Simulation summary

| Crystal | Symmetry | System | Functional | Mean atomic volume [Å³/atom] |
|---|---|---|---|---|
| orthorhombic Ga$_{2}$AlAs$_{2}$Sb | Imm2, orthorhombic | - | PBE | 25.8 |
| LaYNi2C4 | Pmm2 | 1 + 1 superlattice | PET-OMat-S (machine-learned potential) | 13.1 |